DFT results

Calculations on B6 Co21 Hf2 (Fm-3m) with r2SCAN yield an electrons per atom (filled shells, Hf 5d) of 3.2, a band centre from the Fermi level (filled shells, Hf 5d) of -3.02 eV, an electrons per atom (filled shells, Co 3d) of 7.8, a band centre from the Fermi level (filled shells, Co 3d) of -2.57 eV, an electrons per atom (filled shells, B 2p) of 2.9 and a band centre from the Fermi level (filled shells, B 2p) of -4.60 eV.

Calculations on NiAu2Te2 (Ibam) with r2SCAN yield an electrons per atom (filled shells, Ni 3d) of 8.9, a band centre from the Fermi level (filled shells, Ni 3d) of -1.80 eV, an electrons per atom (filled shells, Au 5d) of 9.6, a band centre from the Fermi level (filled shells, Au 5d) of -4.49 eV, an electrons per atom (filled shells, Te 5s) of 1.9 and a band centre from the Fermi level (filled shells, Te 5s) of -12.10 eV.

Calculations on Ag4 Ba2 Ga3 Mg1 (P-4m2) with r2SCAN yield an electrons per atom (filled shells, Ga 4p) of 2.8 and a band centre from the Fermi level (filled shells, Ga 4p) of -2.02 eV.

Calculations on C3 Ga3 Ta4 Zr2 (C2/c) with r2SCAN yield an electrons per atom (filled shells, Zr 4d) of 3.0, a band centre from the Fermi level (filled shells, Zr 4d) of -3.02 eV, an electrons per atom (filled shells, Ta 5d) of 3.9, a band centre from the Fermi level (filled shells, Ta 5d) of -3.52 eV, an electrons per atom (filled shells, Ga 4s) of 1.1 and a band centre from the Fermi level (filled shells, Ga 4s) of -6.81 eV.

Calculations on TaNb2VSe8 (R3m) with r²SCAN+rVV10 yield an electrons per atom (filled shells, Ta 5d) of 3.9, an electrons per atom (filled shells, Nb 4d) of 4.1, an electrons per atom (filled shells, V 3d) of 3.8, a band centre from the Fermi level (filled shells, V 3d) of -2.22 eV, an electrons per atom (filled shells, Se 4p) of 4.3 and a band centre from the Fermi level (filled shells, Se 4p) of -3.07 eV.

With r2SCAN, we obtain for Ca1 Cs2 O6 Te2 (R-3m) an electrons per atom (filled shells, Cs 5p) of 6.0, a band centre from the valence band top (filled shells, Cs 5p) of -6.69 eV, an electrons per atom (filled shells, Te 5s) of 1.2, a band centre from the valence band top (filled shells, Te 5s) of -7.75 eV, an electrons per atom (filled shells, Te 5p) of 2.0 and a band centre from the valence band top (filled shells, Te 5p) of -3.61 eV.

Calculations on Sr2NiB10 (Pbam) with r2SCAN yield an electrons per atom (filled shells, Ni 3d) of 8.6, a band centre from the Fermi level (filled shells, Ni 3d) of -2.76 eV, an electrons per atom (filled shells, B 2p) of 2.6 and a band centre from the Fermi level (filled shells, B 2p) of -4.23 eV.

With r²SCAN+rVV10, we obtain for Ga1 In1 Se2 Te2 Zn1 (C2) an electrons per atom (filled shells, Se 4p) of 4.6 and a band centre from the valence band top (filled shells, Se 4p) of -2.69 eV.

With r²SCAN+U, we obtain for Ba2 Co1 O4 (Pnma) an electrons per atom (filled shells, Ba 5p) of 5.9, a band centre from the valence band top (filled shells, Ba 5p) of -10.89 eV, an electrons per atom (filled shells, Co 3d) of 6.7, a band centre from the valence band top (filled shells, Co 3d) of -4.92 eV, an electrons per atom (filled shells, O 2p) of 5.2 and a band centre from the valence band top (filled shells, O 2p) of -1.88 eV.

Calculations on B2 Co2 Ta1 (Cmc2_1) with r2SCAN yield an electrons per atom (filled shells, Ta 5d) of 3.9, a band centre from the Fermi level (filled shells, Ta 5d) of -3.50 eV, an electrons per atom (filled shells, Co 3d) of 7.8, a band centre from the Fermi level (filled shells, Co 3d) of -2.42 eV, an electrons per atom (filled shells, B 2p) of 2.7 and a band centre from the Fermi level (filled shells, B 2p) of -4.67 eV.

Calculations on C8H6BrN3O2 (P-1) with r²SCAN+rVV10 yield an electrons per atom (filled shells, C 2p) of 2.4, a band centre from the valence band top (filled shells, C 2p) of -5.72 eV, an electrons per atom (filled shells, H 1s) of 0.6, a band centre from the valence band top (filled shells, H 1s) of -5.92 eV, an electrons per atom (filled shells, O 2p) of 4.6 and a band centre from the valence band top (filled shells, O 2p) of -3.66 eV.

With r2SCAN, we obtain for Cd1 Ge2 Tb2 (P4/mbm) an electrons per atom (filled shells, Ge 4p) of 3.1 and a band centre from the Fermi level (filled shells, Ge 4p) of -2.81 eV.

With r2SCAN, we obtain for Fe2SnSb2 (C2/c) an electrons per atom (filled shells, Fe 3d) of 6.8, a band centre from the Fermi level (filled shells, Fe 3d) of -2.56 eV, an electrons per atom (filled shells, Sn 5s) of 1.6, a band centre from the Fermi level (filled shells, Sn 5s) of -7.00 eV, an electrons per atom (filled shells, Sn 5p) of 2.6 and a band centre from the Fermi level (filled shells, Sn 5p) of -2.80 eV.

With r2SCAN, we obtain for Mg2 O7 Sn2 Sr1 (I4/mmm) an electrons per atom (filled shells, Sn 5s) of 0.6, a band centre from the valence band top (filled shells, Sn 5s) of -6.98 eV, an electrons per atom (filled shells, Sn 5p) of 0.9, a band centre from the valence band top (filled shells, Sn 5p) of -4.24 eV, an electrons per atom (filled shells, O 2p) of 5.2 and a band centre from the valence band top (filled shells, O 2p) of -2.44 eV.

With r2SCAN, we obtain for Pt12ZnIn3 (P4/mmm) an electrons per atom (filled shells, In 5p) of 2.1 and a band centre from the Fermi level (filled shells, In 5p) of -4.73 eV.

With r2SCAN, we obtain for Au1 Gd3 O6 (P-1) an electrons per atom (filled shells, Gd 5d) of 1.2, a band centre from the valence band top (filled shells, Gd 5d) of -2.54 eV, an electrons per atom (filled shells, Gd 4f) of 7.1, a band centre from the valence band top (filled shells, Gd 4f) of -2.32 eV, an electrons per atom (filled shells, Au 5d) of 8.8 and a band centre from the valence band top (filled shells, Au 5d) of -3.88 eV.

With r²SCAN+U, we obtain for Cr1 O24 P6 Sn2 Ti3 (R3) an electrons per atom (filled shells, Cr 3d) of 4.0, a band centre from the valence band top (filled shells, Cr 3d) of -4.31 eV, an electrons per atom (filled shells, Ti 3d) of 1.9, a band centre from the valence band top (filled shells, Ti 3d) of -5.83 eV, an electrons per atom (filled shells, Sn 5s) of 1.8 and a band centre from the valence band top (filled shells, Sn 5s) of -5.46 eV.

With r2SCAN, we obtain for Ti4RhZn (P4/mmm) an electrons per atom (filled shells, Ti 3d) of 3.0, a band centre from the Fermi level (filled shells, Ti 3d) of -1.48 eV, an electrons per atom (filled shells, Rh 4d) of 8.3, a band centre from the Fermi level (filled shells, Rh 4d) of -3.46 eV, an electrons per atom (filled shells, Zn 3d) of 9.9 and a band centre from the Fermi level (filled shells, Zn 3d) of -7.25 eV.

With r2SCAN, we obtain for Ge1 Pt12 Zn3 (P4/mmm) an electrons per atom (filled shells, Pt 5d) of 9.0, a band centre from the Fermi level (filled shells, Pt 5d) of -3.38 eV, an electrons per atom (filled shells, Zn 3d) of 10, a band centre from the Fermi level (filled shells, Zn 3d) of -7.07 eV, an electrons per atom (filled shells, Ge 4s) of 1.6 and a band centre from the Fermi level (filled shells, Ge 4s) of -8.57 eV.

With r²SCAN+rVV10, we obtain for Cs2TcBrCl5 (I4mm) an electrons per atom (filled shells, Cl 3p) of 5.5 and a band centre from the valence band top (filled shells, Cl 3p) of -1.93 eV.

With r2SCAN, we obtain for Ba3 Bi2 O16 P4 (C2/c) an electrons per atom (filled shells, Ba 5p) of 6.0, a band centre from the valence band top (filled shells, Ba 5p) of -9.93 eV, an electrons per atom (filled shells, Bi 6s) of 1.8, a band centre from the valence band top (filled shells, Bi 6s) of -8.24 eV, an electrons per atom (filled shells, Bi 6p) of 1.3 and a band centre from the valence band top (filled shells, Bi 6p) of -4.02 eV.

Calculations on As1 C2 Sb1 Ti4 (P-6m2) with r2SCAN yield an electrons per atom (filled shells, Ti 3d) of 2.9, a band centre from the Fermi level (filled shells, Ti 3d) of -2.62 eV, an electrons per atom (filled shells, C 2p) of 3.4, a band centre from the Fermi level (filled shells, C 2p) of -3.52 eV, an electrons per atom (filled shells, Sb 5s) of 1.6 and a band centre from the Fermi level (filled shells, Sb 5s) of -10.25 eV.

Calculations on RhIr2Si2 (P-3m1) with r2SCAN yield an electrons per atom (filled shells, Rh 4d) of 8.4, a band centre from the Fermi level (filled shells, Rh 4d) of -3.25 eV, an electrons per atom (filled shells, Ir 5d) of 8.1, a band centre from the Fermi level (filled shells, Ir 5d) of -3.62 eV, an electrons per atom (filled shells, Si 3p) of 2.7 and a band centre from the Fermi level (filled shells, Si 3p) of -5.30 eV.

With r2SCAN, we obtain for FrIn(SeO4)2 (P-3) an electrons per atom (filled shells, In 5s) of 0.5, a band centre from the valence band top (filled shells, In 5s) of -5.91 eV, an electrons per atom (filled shells, In 5p) of 0.7, a band centre from the valence band top (filled shells, In 5p) of -4.47 eV, an electrons per atom (filled shells, Se 4p) of 1.4 and a band centre from the valence band top (filled shells, Se 4p) of -5.03 eV.